Calculated properties

At the EAM (force field) level, trigonal intermetallic WMo2 in P-3m1, no. 164 (+1% biaxial strain in the (0001) plane) shows a V/N of 16 Å3/atom.